formula  space group  system  method  remark  maximum zone-center phonon frequency (no LO-TO splitting) [cm⁻¹]
LiCo₂GaS₄  I4̄2m  -  HSE06 hybrid DFT  without LO-TO splitting  386
CdInAlSe₃Te  P1  -  DFT (PBEsol)  without LO-TO splitting  355
Ca₂CdSbBi  Cmc2₁  -  PET-OMAD-S+D3(BJ) (machine-learned potential)  without LO-TO splitting  245
ordered In₀.₅Al₀.₅P₀.₅Sb₀.₅  R3m  -  DFT (PBEsol)  without LO-TO splitting  337
ordered Hf₁.₅Zr₀.₅Rh  P4/mmm  -  PET-MAD-S 1.6 (machine-learned potential)  without LO-TO splitting  167
Rb₃InH₆  Fm3̄m  in the Rb₃RhH₆ lattice  r2SCAN meta-GGA  without LO-TO splitting  1685
Zn₃TeS₂  I2₁2₁2₁  -  Stillinger-Weber (force field)  without LO-TO splitting  473
SnPtO4  I41md  -  HSE06 hybrid DFT  without LO-TO splitting  804